First-principles data

Crystal & Theory & Remark & Thermochemical reaction threshold ΔE(0 K) [eV] \\
\hline
the gas-phase dissociative electron attachment e⁻ + InMe(OSiH3) → InMe + SiH3O⁻ & PBE0-D3(BJ)//ωB97X-D3(BJ) & not checked against measurements & -0.37 \\